Computed values

| Crystal | Symmetry | Theory | E_form [eV atom⁻¹] |
|---|---|---|---|
| Ga3As2N5 | I-4m2 | PET-OMat-S (machine-learned potential) | 0.23 |